Calculated properties

According to r2SCAN, Al₅GaNP₃As₂ (Pm, no. 6) has an average Ga nearest-neighbor distance of 2.021 Å and an average Al nearest-neighbor distance of 2.216 Å. According to HSE06, an I dopant on a Te site in Be₂CuGaTe₄ (I4̄2m, no. 121) (1 in 16) has a theoretical largest spacing between adjacent energy levels near the Fermi level of 1.186 eV and a theoretical HOMO-LUMO gap of 0.000 eV.